Computed values

PBE0-D3(BJ)/SMD//B3LYP-D4 predicts that Si–H oxidation in Si(SiH₃)F₂–H (Si model cluster) by HO₂⁻(aq) (3 additional explicit water molecules, 1 M etchant, stepwise oxidation, alternative to the lowest pathway found) (remark: this method missed its lab check; rough, as a constrained structure stands in for a saddle) has a Gibbs energy barrier at 25 °C (largest rise from the reactants or any minimum reached first) of 51.0 kJ/mol.
PBEsol predicts that nitrogen displaced off-center from the silicon lattice site in palladium monosilicide (PdSi) (space group Pnma) (remark: not checked against measurements) has a formation energy relative to that of N's most stable site (extreme Pd-rich limit, where a native defect costs no energy) of 0.34 eV, a formation energy relative to that of N's most stable site (extreme Si-rich limit, where a native defect costs no energy) of 3.54 eV and a formation energy relative to that of N's most stable site (chemical potentials midway between their two extremes) of 1.94 eV.
rev-vdW-DF2 gives the band of the Si-O stretch of O bonded to Hf and Si (mixed with the symmetric Hf-O stretch of O bonded to Hf and Si; the higher in wavenumber of 2 such; one mode per cell) at the reacting site after the step Hf-O-H* + SiCl4 → Hf-O-SiCl3* + HCl (earlier: HfCl4 binds at O-H and loses Cl as HCl, then H2O replaces the grafted group's Cl with OH, releasing HCl (three times)) on hydroxylated α-cristobalite SiO₂(101) (single silanols, 4.9 OH/nm²) (lateral cell size 1.6 nm²) (remark: the product may have lower forms) a mean length of the stretching bonds of 1.621 Å.
HSE06 on r2SCAN+rVV10 geometries predicts that barium-doped HfO₂ in the polar Pca2_1 phase, Ba on 9.38% of cation sites with compensating V_O on 4.69% of O sites (stress-free, single Hf₂₉Ba₃O₆₁ special quasirandom structure, lowest-barrier path found without constraints for polarization reversal in 32 formula units) (remark: not checked against measurements; a more distorted form of the stress-free polar phase is lower) has a switching barrier of 3.3 meV per formula unit.
r2SCAN+rVV10//rev-vdW-DF2 predicts that CF adsorbed on the W (110) facet (remark: the same calculation in rev-vdW-DF2 missed its lab check) has a formation energy (against CH4(g), HF(g) and H2(g)) of 0.85 eV.
transition-state theory on ωB97M(2)//PBE0-D3(BJ) with Lindemann falloff predicts that the gas-phase reaction AlH2(EtCp) → AlH2(CH3) + cyclo[C(CH2)CHCHCHCH] (remark: the same calculation in ωB97M-V missed its lab check on main-group rates; a bond opens before this saddle, over an unknown barrier) has a log10 of an upper bound on the rate constant in s⁻¹ (300 °C, in 100 Pa of N2) of -6.6.
r2SCAN+rVV10 gives polar orthorhombic (Pca21) HfO2 with Mg on 3.12% of the cation sites and compensating vacancies on 1.56% of the O sites ((111) film at -3% biaxial strain, one quasi-random Hf31MgO63 cell, single domain, axis 1 the long one and 3 along the polarization as counted from fluorite) (remark: not checked against measurements) a piezoelectric constant d33,f of a clamped film (along its normal) of -3.23 pm/V.
LAK on r2SCAN geometries predicts that an O atom (bonded to 3 Ga; 2.88 Å from the defect) at an O vacancy holding one H (charge +1; as H on metal; the missing O was bonded to 3 Ga; nearest metals Ga at 1.8 Å, Ga at 2.0 Å, Ga at 2.3 Å, Ga at 3.1 Å and Ga at 3.2 Å) in amorphous Ga₂O₃ (remark: such values missed their lab check; a learned potential made the glass) has a quadrupole coupling C_Q of ¹⁷O of 4.69 MHz.
r2SCAN+rVV10 gives a short-circuited NiAl/PbTiO₃/NiAl (001) heterostructure with Ni-terminated NiAl and with PbTiO₃ in the tetragonal P4mm phase (film: 17 cation layers, termination: PbO, electrodes: NiAl (CsCl prototype) strained to the film, model: abrupt single-domain) (remark: not checked against measurements) an out-of-plane polarization in the film's middle as a share of the bulk's of 91 %.
LAK on r2SCAN geometries predicts that a Zn atom (neighbours O at 1.95, 1.97, 1.99 and 2.10 Å; nearest metal Zn at 3.11 Å; 4.13 Å from the defect) at interstitial H (charge 0; as H on metal; nearest metals Zn at 1.8 Å, Ga at 2.4 Å, Ga at 2.6 Å, Ga at 3.1 Å and Ga at 3.3 Å) in non-crystalline In–Ga–Zn oxide with [In]:[Ga]:[Zn] = 1:3:2 (remark: a learned potential made the glass; this form is never the stable one in HSE06) has a net s spin on the atom (in its PAW sphere) of 0.000 electrons, a net p spin on the atom (in its PAW sphere) of 0.001 electrons and a net d spin on the atom (in its PAW sphere) of 0.006 electrons.
PBE0-D3(BJ)//ωB97X-D3(BJ) predicts that the gas-phase dissociative ionization e⁻ + PtCl(CO)2 → Pt(CO)2 + Cl⁺ + 2 e⁻ (remark: not checked against measurements) has a thermochemical threshold energy at 0 K of 15.13 eV.
r2SCAN predicts that the 13 O atoms (those within 4 Å of the defect) at an O vacancy holding one H (charge -1; as H on metal; the missing O was bonded to 1 In, 2 Ga and 1 Zn; nearest metals Ga at 1.8 Å, Ga at 2.1 Å, In at 2.3 Å, Zn at 2.4 Å and In at 3.7 Å) in amorphous InGaZnO4 (remark: not checked against measurements; a learned potential made the glass; metals trap two of the electrons, and in HSE06 such forms are almost never as stable as charge +1; without the cell's charged background, about 0.2 eV higher per unit of positive charge) has a mean initial-state O 1s binding-energy shift (relative to the same atoms without the defect) of 0.09 eV.
ωB97X-D3(BJ) predicts that gaseous Fe(dmbd)(CO)2 (name: dicarbonyl(2,3-dimethylbutadiene)iron) (remark: a ground state's spin is unsure) has a shortest Fe-C distance (center to ligand) of 1.839 Å, a longest Fe-C distance (center to ligand) of 2.114 Å, a C-Fe-C angle of 116 degrees, a smallest C-Fe-dmbd angle of 114 degrees and a largest C-Fe-dmbd angle of 130 degrees.
r2SCAN+rVV10 predicts that the 6-cation-layer unsupported (112) slab of anatase TiO₂ (space group I41/amd) (top and bottom surfaces each with 1 × (3 O exchanged for 2 N) per 29 Å² cell) (remark: not checked against measurements) has a surface stress along the cell's 5.34 Å edge (positive if tensile) of 3.91 N/m, a surface stress perpendicular to the cell's 5.34 Å edge (positive if tensile) of 7.85 N/m and a magnitude of the shear surface stress along the cell's 5.34 Å edge of 0.01 N/m.
PBE0-D3(BJ) gives the gas-phase reaction SiMe3(OiPr) → SiMe3(OH) + propene (remark: not checked against measurements) a reaction enthalpy at 298 K of 70.1 kJ/mol and a reaction entropy at 298 K and 1 bar of 182 J/(mol K).
harmonic transition-state theory on r2SCAN+rVV10//rev-vdW-DF2 gives the ligand-loss step Al(N(CH₃)₂)3Br(ad) → Al(N(CH₃)₂)2Br(ad) + N(CH₃)₂(ad) on the Al-terminated Al₃Ta(110) slab (remark: the same calculation in rev-vdW-DF2 missed its lab check on barriers; the barrier may be too low, as DFT didn't follow the whole path) a log10 of the forward rate constant in s⁻¹ (200 °C) of 10.1, a log10 of the forward rate constant in s⁻¹ (300 °C) of 10.5, a log10 of the forward rate constant in s⁻¹ (400 °C) of 10.9 and a log10 of the backward rate constant in s⁻¹ (300 °C, per site at unit coverages) of 0.0.
r2SCAN ΔSCF gives an O atom (neighbours In at 2.09 Å (which has 5 O), In at 2.15 Å (5 O), In at 2.31 Å (5 O), In at 2.51 Å (5 O); 2.47 Å from the defect) at an O vacancy (charge +2; the missing O was bonded to 4 In; nearest metals In at 2.2 Å, In at 2.5 Å, In at 2.6 Å, In at 2.6 Å and In at 3.7 Å) in non-crystalline In–Ga–Zn oxide with [In]:[Ga]:[Zn] = 10:1:1 (remark: not checked against measurements; a learned potential made the glass; without the cell's charged background, about 0.2 eV higher per unit of positive charge) a core-level O 1s binding-energy shift (relative to its element's mean in the defect-free film) of 0.52 eV.
PBE0-D3(BJ)//ωB97X-D3(BJ) gives the gas-phase dissociative electron attachment e⁻ + InCl(NEt2) → In(NEt2) + Cl⁻ (remark: not checked against measurements) a thermochemical threshold energy at 0 K of -0.99 eV.
transition-state theory on ωB97M-V//PBE0-D3(BJ) predicts that the gas-phase reaction ZnH(NH2) → Zn + NH3 (remark: not checked against measurements; spin-contaminated) has a log10 of the high-pressure rate constant in s⁻¹ (200 °C) of -17.9, a log10 of the high-pressure rate constant in s⁻¹ (300 °C) of -12.4 and a log10 of the high-pressure rate constant in s⁻¹ (400 °C) of -8.6.
rev-vdW-DF2 predicts that the reaction CH3OH* → CH3O* + H* on Mo(110) precovered with 7.1 F per nm² (1.12 nm² cell) (remark: this method missed its lab check on clean surfaces' barriers; the barrier may be too high, as the path starts above the reactants' lowest state; the layer rearranges into a higher form than its reference, and a lower one may exist; any barrier to entering the layer is left out) has an energy of the transition state relative to the gas-phase reactant of -0.34 eV.
ωB97M-V//ωB97X-D3(BJ) predicts that gaseous CoCp (name: (cyclopentadienyl)cobalt) has a vertical ionization energy of 6.71 eV and an adiabatic ionization energy of 6.74 eV.
B2GP-PLYP-D3(BJ)//ωB97X-D3(BJ) gives gaseous RhFCl2 (name: dichlorofluororhodium) (remark: not checked against measurements; a ground state's spin is unsure) an adiabatic ionization energy of 10.13 eV.
HSE06 on r2SCAN geometries gives an O atom (bonded to 1 In and 3 Ga; to 3 Ga without the defect; 3.36 Å from the defect) at an O vacancy (charge 0; the missing O was bonded to 1 In and 3 Ga; nearest metals In at 1.8 Å, Ga at 1.9 Å, Ga at 2.3 Å, Ga at 2.3 Å and Ga at 3.2 Å) in amorphous In-Ga oxide (In:Ga = 1:2) (remark: such values missed their lab check; a learned potential made the glass) a quadrupole coupling C_Q of ¹⁷O of 2.40 MHz.
LAK on r2SCAN geometries gives the 18 Ga atoms in non-crystalline In–Ga–Zn oxide with [In]:[Ga]:[Zn] = 1:1:2 (quenched structure 5, no defects) (remark: such values missed their lab check; a learned potential made the glass) a mean size of the quadrupole coupling C_Q of ⁷¹Ga (over all) of 13.4 MHz and a mean size of the quadrupole coupling C_Q of ⁷¹Ga (over the 17 bonded to 4 O) of 13.0 MHz.
transition-state theory with Eckart tunneling on PW6B95-D3(BJ)//ωB97X-D3(BJ) predicts that the gas-phase reaction MoO2Cl2 + C6H5OH → MoO(OC6H5)(OH)Cl2 (second reactant: a molecular model of a phenolic hydroxyl; surface modeled: an oxidised carbon mask, or a resist) (remark: not checked against measurements) has a log10 of the rate constant in cm³ molecule⁻¹ s⁻¹ (100 °C, high-pressure limit) of -24.9, a log10 of the rate constant in cm³ molecule⁻¹ s⁻¹ (200 °C, high-pressure limit) of -23.1, a log10 of the rate constant in cm³ molecule⁻¹ s⁻¹ (300 °C, high-pressure limit) of -21.8 and a log10 of the rate constant in cm³ molecule⁻¹ s⁻¹ (400 °C, high-pressure limit) of -20.9.
r2SCAN predicts that hydrogen in an interstitial position adjacent to fluorine in an interstitial position (Hᵢ–Fᵢ) in monoclinic hafnium(IV) oxide (N↑ − N↓ equivalent to 1 μB at q = -1 and 0 μB at q = -2, higher-lying local minimum at q = -2) (remark: one charge is never the lowest (negative U); the pair isn't bound at some charges; one charge would lose its carrier to a band; the host also self-traps holes; such energies were too low in their lab check) has a vertical emission energy if radiative (hole capture at charge -2) of 4.39 eV.
r2SCAN gives In-doped zinc-blende Al₀.₈₃Sc₀.₁₇N (4.17% of cations replaced) (unstressed, disorder represented by a single Al₃₈Sc₈In₂N₄₈ quasirandom cell) (remark: not checked against measurements) an energy relative to the wurtzite phase of 69.1 meV per formula unit.
binary-encounter-Bethe (BEB) theory on Hartree-Fock orbitals with an ωB97M-V threshold predicts that gaseous Sn(OH)(acac) (name: (acetylacetonato)(hydroxo)tin) (remark: not checked against measurements) has an electron-impact ionization rate coefficient (Maxwellian electrons, kT = 2 eV) of 4.9e-16 m³/s, an electron-impact ionization rate coefficient (Maxwellian electrons, kT = 3 eV) of 3.6e-15 m³/s, an electron-impact ionization rate coefficient (Maxwellian electrons, kT = 5 eV) of 2.3e-14 m³/s and an electron-impact ionization rate coefficient (Maxwellian electrons, kT = 10 eV) of 1.2e-13 m³/s.
r2SCAN+rVV10//rev-vdW-DF2 predicts that the surface step CH₃CH₂OH* + F* → CH₃CH₂O* + HF* on an Ir(111) slab carrying 11.6 preadsorbed F atoms per nm² (simulation cell of 1.03 nm² in the surface plane) (remark: the same calculation in rev-vdW-DF2 missed its lab check on clean surfaces' barriers; only an estimate, as no saddle converged) has an activation barrier from the separately adsorbed reactants of 0.34 eV and an energy of the transition state less that on the clean surface, both relative to the gas of -1.33 eV.
r2SCAN + harmonic transition-state theory predicts that oxygen vacancy near the a-Al₂O₃/a-InGa₃Zn₂O₈ interface (1.2 Å into the amorphous Al2O3 from interface 1, total charge +1, reaction: H in the O vacancy → the vacancy + H on a nearby anion) (remark: one path at one site in one model; only H's modes are counted; no tunnelling; not checked against measurements) has a kinetic isotope effect on the forward rate, hydrogen over deuterium (at 125 °C) of 2.4, a kinetic isotope effect on the forward rate, hydrogen over deuterium (at 400 °C) of 1.8, a kinetic isotope effect on the reverse rate, hydrogen over deuterium (at 125 °C) of 4.4 and a kinetic isotope effect on the reverse rate, hydrogen over deuterium (at 400 °C) of 2.5.
r2SCAN+rVV10 gives the reaction HfCp(NMe2)3 → C11H22HfN3* + H* (by C-H scission; HfCp(NMe2)3 = (cyclopentadienyl)tris(dimethylamido)hafnium) at a full inhibitor layer of 3-hexyne (bound by hexyne → C6H9* + ½ H2; 3.2 per nm²) on bare Ru(0001) (1.57 nm² cell) (remark: not checked against measurements) a transition-state energy (relative to the separated reactants) of 1.01 eV, an activation barrier (from the adsorbed state) of 1.87 eV and a shift of the transition-state energy by the inhibitor (inhibited less uninhibited surface, each at its best site) of 4.07 eV.
r2SCAN+rVV10 on rev-vdW-DF2 geometries gives an ordered monolayer of the amine C4H11N (R-NH2 → RNH2*, R = butyl) on pristine Cu₂O(111) (surface density 4.84 molecules per nm², 3 in each cell) (remark: this kind of calculation missed its lab check; such changes were mostly too negative; a non-stoichiometric surface may be more stable; not every molecule is bonded to the surface; includes a rearrangement of the surface) a change in work function on coating (the step in the vacuum level, with no band bending) of -2.53 eV.